First-principles data

Q: What does DFT-r2SCAN give for orthorhombic Mn2Fe3Sn3 (Pmmm)?
A: The net magnetic moment μ is 1.86 μB per atom.

Q: What does rVV10 give for trigonal TiVSn2S8 (P-3m1) (-3.6% isotropic strain within the (0001) plane)?
A: The net magnetic moment μ is 0.08 μB per atom.

Q: What does DFT-HSE06 give for W2Ru7Co (P3m1) (remark: doubtful: the cells may be in different spin or electronic states, so their differences needn't come from the stated change)?
A: The net magnetic moment μ is 0.14 μB per atom.

Task: estimate the DFT-PBEsol result for BaNi4O7 (P63/m) (on the lattice of BaFe4O7).
Answer: net magnetic moment μ 0.33 μB per atom

Q: What does WC give for Rh2Co3 (I4/mmm) (at 6 GPa)?
A: The net magnetic moment μ is 1.07 μB per atom.

Task: estimate the DFT-HSE06 result for monoclinic K2NiPbO4 (P2/m) (AFM stacking of FM (100) layers).
Answer: net magnetic moment μ 0.00 μB per atom

Task: estimate the AM05 result for cubic TaRuCoGa (F-43m).
Answer: net magnetic moment μ 0.23 μB per atom

Q: What does rSCAN give for TiFeGa (I4mm) (remark: doubtful)?
A: The net magnetic moment μ is 0.28 μB per atom.

Task: estimate the DFT-r2SCAN result for Mn2Rh5Cu (I4/mmm) (at 16 GPa) (remark: not the ground state).
Answer: net magnetic moment μ 0.00 μB per atom

Q: What does DFT-PBEsol give for rhombohedral LiOsP2O6 (R3m)?
A: The net magnetic moment μ is 0.30 μB per atom.

Task: estimate the DFT-PBEsol result for orthorhombic VFeNi4 (Cmmm) (in the VFePd4 lattice) (remark: doubtful).
Answer: net magnetic moment μ 0.00 μB per atom

Q: What does DFT-r2SCAN give for HfMo2CrN4 (P-6m2) (P-6m2 order with 14% unlike pairs)?
A: The net magnetic moment μ is 0.35 μB per atom.

Q: What does TM give for Co4NiPd3 (R-3m)?
A: The net magnetic moment μ is 1.11 μB per atom.

Task: estimate the DFT-HSE06 result for tetragonal Au2CoSn (P4/mmm) (remark: doubtful: the run may have ended in a false, metastable or unconverged electronic or spin state).
Answer: net magnetic moment μ 0.57 μB per atom

Task: estimate the HSE12s result for anti-ThCr2Si2-type Gd2BiO2 (+1% isotropic strain within the (001) plane).
Answer: net magnetic moment μ 2.81 μB per atom

Q: What does DFT-HSE06 give for tetragonal URh2Pb2 (I4/mmm)?
A: The net magnetic moment μ is 0.00 μB per atom.